First-principles data

compound  symmetry  method  electronic permittivity by r2SCAN
AcCl3  P63/m  r²SCAN  3.27